First-principles data

* α-quartz germanium dioxide, Y dopant on a Ge site paired with a F dopant on an O site, charge +1, spin 1/2, about C1 symmetry, nucleus: Ge with 4 O at 1.71 to 1.77 Å, 4.03 Å from the atom with the most spin: hybrid DFT (HSE06) germanium-73 quadrupole coupling constant (QCC) 29.5 MHz, quadrupolar asymmetry parameter ηQ 0.56, N↑ − N↓ in the atom's Voronoi cell 0.000 electrons